Simulation summary

Calculations on C20H13Br2P in P-1 with HSE06+D3 yield a calculated lowest direct bandgap of 3.919 eV.

Calculations on Pt3Si3Ti2Zr in #156 (biaxially strained by +2% in the (0001) plane, cell otherwise fixed) with DFT (PBEsol) yield a calculated lowest direct bandgap of 1.353 eV.